AlNi$_3$ in No. 221, B bound to the Ni vacancy, B next to 5 Ni, including the vacancy's formation, B taken from α-rhombohedral B, removed Ni referred to the pure element by RPBE on rescaled r2SCAN geometries (remark: not checked against measurements; run without spin, though r2SCAN would give the crystal moments) => energy of solution ΔE$_{sol}$ (ZPE not included) 0.38 eV
BPSG dielectric containing three boron and two phosphorus atoms per 14 silicon atoms (represented by Si$_{28}$B$_6$P$_4$O$_{75}$), reaction P-O + HF → P-F + H-O of one molecule with one P-O bond, single typical bond, r = 1.56 Å, nearest neighbors 4 O for the attacked P and 1 P + 1 Si for the leaving O, θ = 134° at that O, molecule alongside but not yet reacted by r2SCAN+rVV10 (remark: the glass is a bond-switching model) => separation between the P under attack and the departing O 1.55 Å, internuclear distance r between the attacked phosphorus and the fluorine of the attacking molecule 2.99 Å, r(F_mol···H_transferred) 0.96 Å, d(O_leaving–H_transferred) 2.92 Å
Ir in No. 225, freestanding 0.68-nm-thick (110)-oriented thin film, 5-atomic-layer slab, ordered F adsorption on the top side at a coverage of 9.5 × 10¹⁴ atoms/cm² by RPBE on rescaled r2SCAN geometries (remark: functionals differ widely on its moments) => highest atom-resolved magnetic moment 0.00 μB
a-InGaO (In:Ga = 1:2), In atom (neighbours O at 2.13, 2.17, 2.18, 2.26, 2.26 and 2.38 Å; nearest metal Ga at 3.31 Å; 4.84 Å from the defect) at an O vacancy holding one H (charge 0; as H on metal; the missing O was bonded to 1 In and 2 Ga; nearest metals Ga at 1.6 Å, Ga at 1.7 Å, In at 2.9 Å, Ga at 3.1 Å and Ga at 3.2 Å) by HSE06 on r2SCAN geometries (remark: a learned potential made the glass; this form is never the stable one in HSE06) => N$_s$↑ − N$_s$↓ in the atom's PAW sphere 0.003 electrons, atomic p spin population (PAW sphere) 0.002 electrons, local d spin magnetization in the PAW sphere 0.001 electrons